First-principles data

HSE06 gives an oxygen vacancy near the a-Al$_2$O$_3$/β-Ga$_2$O$_3$($\bar{2}$01) interface (at a depth of 3.4 Å in amorphous Al$_2$O$_3$ from interface 2, 3-fold coordinated by Al) (remark: one site in one model; shallow levels aren't counted; a nearby site is lower; a lower state of another sort isn't counted; a lower structure may be missing) a stable charge across the gap of β-Ga2O3 of 2 e.